{"compound": "Cs3Ni2O5", "space_group": "Cm", "method": "r²SCAN+rVV10", "calculated least direct gap [eV]": 0.34}